First-principles data

vacuum-separated HfO₂ (100) slab containing 6 cation planes and constructed from the non-centrosymmetric orthorhombic structure (space group Pca2_1), polar axis ∥ c, double-sided NH₃ adsorption at 1 per 25 Å² per face; HSE06 on r2SCAN+rVV10 geometries (remark: not checked against measurements; sensitive to the arrangement of H; the k-mesh can miss a band edge); electron affinity χ referenced to the bulk CBM on the side with the higher vacuum level: 1.32 eV; electron affinity χ of the lower-E_vac face, referenced to the bulk conduction band minimum: 0.09 eV
vacuum-separated ZrO₂ (100) slab containing 8 cation planes and constructed from the tetragonal structure (space group P42/nmc), indexing cell 3.6 Å × 3.6 Å × 5.2 Å, O-to-NH substitution density of 1 per 37 Å² per side; HSE06 on r2SCAN+rVV10 geometries (remark: not checked against measurements; it may have no barrier to the lower form; sensitive to the arrangement of H; only metastable; the k-mesh can miss a band edge); electron affinity (EA) based on the bulk conduction band edge, averaged over the top and bottom surfaces: 1.48 eV
a free-standing (010) film of 6 cation layers cut from monoclinic (P21/c) Hf0.5Zr0.5O2, Hf and Zr in alternate planes, bare; r2SCAN+rVV10 (remark: not checked against measurements; the k-mesh can miss a band edge); electron affinity (EA) based on the bulk conduction band edge, averaged over the top and bottom surfaces: 3.90 eV
unsupported 4-cation-layer slab model of the rutile (P42/mnm) TiO₂ (110) surface, 2×1 slab, 2 NH replacing as many O per surface per 38 Å² cell; one-shot HSE06 on r2SCAN+rVV10 orbitals and geometries (remark: not checked against measurements; sensitive to the arrangement of H; one-shot gaps come out too wide in this compound; the k-mesh can miss a band edge); electron affinity (EA) based on the bulk conduction band edge, averaged over the top and bottom surfaces: 2.71 eV